First-principles data

clean (111) surface of iridium, reaction aniline → NHPh* + H* (by N-H scission), 1.02 nm² surface unit cell, gas-phase pressure of 10 Pa / transition-state theory on r2SCAN+rVV10 (remark: this method missed its lab check on sticking probabilities; assumes that the H is carried off) / log10 of the net rate per site in s⁻¹ at 150 °C, ignoring competing reactions 2.9 / log10 of the net rate per site in s⁻¹ at 250 °C, ignoring competing reactions 4.3 / log10 of the net rate per site in s⁻¹ at 350 °C, ignoring competing reactions 4.3 / log10 of the net rate per site in s⁻¹ at 450 °C, ignoring competing reactions 4.3
clean (110) surface of molybdenum, reaction ZnEt2 → C4H9Zn* + H* (by C-H scission; ZnEt2 = diethylzinc) at a full inhibitor layer of (dimethylamino)trimethylsilane (bound by SiMe3(NMe2) → SiC5H14N* + ½ H2; 2.0 per nm²), 1.54 nm² surface unit cell, gas-phase pressure of 10 Pa / transition-state theory on rev-vdW-DF2//r2SCAN+rVV10 (remark: not checked against measurements; an unconfirmed saddle; other bonds change too; the inhibitors move aside, over an unknown barrier; with estimated vibrations) / log10 of the net rate per site in s⁻¹ at 150 °C, ignoring competing reactions 4.3 / log10 of the net rate per site in s⁻¹ at 250 °C, ignoring competing reactions 4.1 / log10 of the net rate per site in s⁻¹ at 350 °C, ignoring competing reactions 3.7
beta-Ga2O3 in C2/m, interstitial W, with the pure elements as reservoirs / r2SCAN with HSE06 band edges (remark: a lower state may be missing; an unsure finite-size correction; not checked against measurements) / defect formation energy at mid-gap 1.67 eV / lowest-formation-energy charge state at midgap 5 e
SiOCH, modeled as methylated amorphous SiO2 with 2.8 Si-CH3 and 1.4 OH per nm², reaction [C4H10O3Si]H* + RuO4 → [C4H10O3Si]RuO3(OH)* at a full inhibitor layer of butyltrihydroxysilane (bound by Si(nBu)(OH)3 → SiC4H11O3* + H*; 2.8 per nm²), less one molecule per cell,, 1.45 nm² surface unit cell, gas-phase pressure of 10 Pa / transition-state theory on r2SCAN+rVV10 (remark: not checked against measurements; an unconfirmed saddle; one patch of a glass that a learned potential made; the slab may have a lower form; with estimated vibrations) / lg(A/s⁻¹) for the forward reaction of the adsorbed reactant, T = 250 °C 10.6 / common logarithm of the forward reaction rate coefficient (per second, from the adsorbed state) at 250 °C -1.6
Ruddlesden-Popper Sr2TiO4, stress-free, space group I4/mmm, the ideal Ruddlesden-Popper cell's axes a ≤ b / r2SCAN+rVV10 (remark: not checked against measurements) / average cation–anion–cation bond angle between linked octahedra 180.0 °
the reaction TiCp(NH)* → TiCpN* + H* on N/Ti-terminated TiN(100) / harmonic transition-state theory on rev-vdW-DF2 (remark: this method missed its lab check on barriers; the barrier may be too low, as DFT didn't follow the whole path) / lg(k_fwd/s⁻¹) at 200 °C 2.5 / lg(k_fwd/s⁻¹) at 300 °C 4.2 / lg(k_fwd/s⁻¹) at 400 °C 5.5 / log10(k_rev/s⁻¹) at 300 °C, per site at unit coverages 12.6
gas-phase dissociative ionization e⁻ + Hf(NMe2)(OEt) → Hf(NMe2) + OEt⁺ (rearranged) + 2 e⁻ / B2GP-PLYP-D3(BJ)//ωB97X-D3(BJ) (remark: not checked against measurements) / thermodynamic energy threshold E_thr at 0 K 11.56 eV
N in place of O at the 180° domain wall on (010) in polar orthorhombic (Pca21) Hf0.5Zr0.5O2, with the tetragonal pattern kept and the polar layers in register, cations ordered in planes that alternate along c, charge -1, defect at (0.25, 0.75, 0.25) of the non-polar parent's cell, 3-fold O site, one defect per 53 Å² of wall / r2SCAN+rVV10 (remark: not checked against measurements; the wall slides freely from some places; the wall is held partway through a step, so it depends on the defects' spacing; uncorrected for its images' field, which can attract the wall) / defect–wall interaction energy, with attraction counted as positive 0.236 eV
Pb_Al substitutional defect at the Σ5(210)[001] STGB in fcc Al, GB doped with 1 Pb per 0.18 nm², tension along z (GB normal) at 0 K, εxx = εyy = 0, 32-site bicrystal, min. width 4.0 Å, inter-GB distance 15 Å, εzz referred to the undoped bicrystal length, σzz > 0 for tension / RPBE / normal stress at 0% strain -5.3 GPa / normal stress at 3% strain -2.2 GPa / normal stress at 6% strain 0.4 GPa / normal stress at 9% strain 2.3 GPa / normal stress at 12% strain 3.3 GPa / normal stress at 15% strain 4.1 GPa
O vacancy–Cl complex near the amorphous Al2O3/bixbyite In2O3(001) interface, within non-crystalline Al2O3, 0.1 Å from interface no. 1 / DFT (r2SCAN) (remark: one site in one model; shallow levels aren't counted) / stable charge state across the band gap of bixbyite In2O3 1 e
scission of SiI2CH2CHCH2* into SiICH2CHCH2* and I* on the (100) face of the δ phase of Ni2Si terminated by Ni (axes b < a < c) / r2SCAN+rVV10//rev-vdW-DF2 (remark: not checked against measurements) / energy change of the surface reaction, each species adsorbed on its own -0.31 eV
gas-phase DEA reaction C5F12 + e⁻ → CF3CFCF2CF2CF3⁻ + F, parent molecule: perfluoropentane / PBE0-D3(BJ)//ωB97X-D3(BJ) (remark: not checked against measurements) / thermodynamic energy threshold E_thr at 0 K 2.14 eV